AuLaGe (11-20) surface (space group P6_3mc), d_slab = 4.5 Å / MACE-MPA-0 (machine-learned potential) / surface energy per unit area 1.0 J/m2
InAl2PAs2 (space group Cm), (010) surface, 4.1 Å film / PBE+D4 (remark: doubtful: it includes the strain energy of another functional's geometry) / surface energy per unit area 0.8 J/m2
anti-CdCl2-type cesium oxide (11-20) surface (space group R-3m), d_slab = 14.4 Å / BLYP / surface energy per unit area 0.2 J/m2
TiSiO4 (space group Cmmm), (010) surface, 12.7 Å film / SevenNet-l3i5 (machine-learned potential) / surface energy per unit area 0.8 J/m2
ordered Sn0.5Ge0.5 (11-20) surface (space group P6_3/mmc), d_slab = 8.2 Å / DFT-PBE / surface energy per unit area 0.5 J/m2
HfSiC2 (11-20) surface (space group P3m1), d_slab = 8.4 Å / WC (remark: doubtful: it includes the strain energy of another functional's geometry) / surface energy per unit area 1.6 J/m2
ordered Sc0.8In0.2N (110) surface (space group I4/mmm), d_slab = 6.8 Å / PET-OMAD-S (machine-learned potential) / surface energy per unit area 1.2 J/m2
InRbS2 (110) surface (space group I-42d), d_slab = 7.8 Å / vdW-DF-C09 (remark: doubtful: it includes the strain energy of another functional's geometry) / surface energy per unit area 0.5 J/m2
BeLiAs (001) surface (space group P4/nmm), d_slab = 6.1 Å / vdW-DF-C09 / surface energy per unit area 0.5 J/m2
In2AlSb3 (space group P3m1), (11-20) surface, 9.1 Å film / DFT (LDA) (remark: doubtful: it includes the strain energy of another functional's geometry) / surface energy per unit area 0.6 J/m2
titanium diantimonide (TiSb2) (space group I4/mcm), (101) slab, d_slab = 8.7 Å / DFT-PBEsol / surface energy per unit area 1.1 J/m2
Y2OTe2 (11-20) surface (space group P-6m2), d_slab = 4.0 Å / DFT-PBE / surface energy per unit area 0.5 J/m2
NiTiSi2 (100) surface (space group Pmmn), d_slab = 9.6 Å / DFT-PBEsol / surface energy per unit area 1.5 J/m2
fcc platinum (001) surface, d_slab = 7.8 Å / EAM (force field) / surface energy per unit area 1.7 J/m2; vs measured: Pt (Fm-3m): mean surface energy = 2.28 J/m² (at the melting point)
NiAl (space group R-3m), (10-10) surface, 4.7 Å film / DFT-PBE (remark: doubtful: it includes the strain energy of another functional's geometry) / surface energy per unit area 1.6 J/m2
ordered ZnS0.5Se0.5 (11-20) surface (space group R3m), d_slab = 7.8 Å / Stillinger-Weber (force field) / surface energy per unit area 1.0 J/m2